[r2SCAN with HSE06 band edges] cuprite Cu2O, Ti-on-Cu substitution (remark: this method missed its lab check on levels): zero-phonon line for electron capture in charge state +2 = 1.20 eV, lattice relaxation energy for electron capture by the +2 charge state = 0.10 eV, luminescence band width at 300 K for capture of an electron by the defect with charge +2 = 0.17 eV
[DFT-HSE06] nitrogen vacancy (V_N) in the vicinity of the Si3N4/Si(111) interface, site in the amorphous Si3N4 film, 1.2 Å off interface 2, CN = 3 (Si) (remark: one site in one model): spin-only total magnetic moment of the supercell, charge state -1 = 0.00 μB, shortest Si-Si distance across the vacancy in charge state -1 = 2.71 angstrom
[LAK on r2SCAN geometries] amorphous In-Ga-Zn oxide (In:Ga:Zn = 1:2:1), O atom (neighbours Ga at 1.84 Å (which has 4 O), Zn at 2.06 Å (4 O), In at 2.25 Å (6 O); 2.88 Å from the defect) at interstitial H (charge 0; as H on metal; nearest metals Zn at 1.6 Å, Ga at 2.6 Å, Zn at 3.2 Å, Ga at 3.4 Å and In at 3.4 Å) (remark: a learned potential made the glass; the structure isn't a minimum in HSE06; this form is never the stable one in HSE06): s-projected atomic spin population (PAW sphere) = 0.004 electrons, atomic p spin population (PAW sphere) = 0.082 electrons
[r2SCAN on r2SCAN+rVV10 geometries] Ir(111), with a quarter layer of O in fcc hollows (2×2), surface O atom (bonded to Ir, and to C and Al of the adsorbate; 0.9 Å above the adsorbate-free surface's top heavy atom) beside reacted AlMeCl2 (split into AlCl2 (on Ir and O) and CH3 (on O)), coverage 0.98 per nm² (remark: other products may be lower): Q_Bader of O (ground state) = -1.26 e, final-state Bader charge of O, including the core-hole charge = -0.79 e